Calculated properties

Q: What does harmonic transition-state theory on r2SCAN+rVV10//rev-vdW-DF2 give for HI* → H* + I* on Ni-terminated δ-Ni$_2$Si(100) (b < a < c setting) (remark: the same calculation in rev-vdW-DF2 missed its lab check on barriers; the saddle is mainly another motion than the bond's breaking)?
A: The log₁₀ of the forward rate constant k$_f$ (s⁻¹) at 200 °C is 11.8, the log₁₀ of the forward rate constant k$_f$ (s⁻¹) at 300 °C is 11.9, the log₁₀ of the forward rate constant k$_f$ (s⁻¹) at 400 °C is 12.0, the log10 of the backward rate constant in site⁻¹ s⁻¹ at 300 °C and unit coverages is -1.4 and the log10 of the reactive sticking coefficient at 300 °C is 0.0.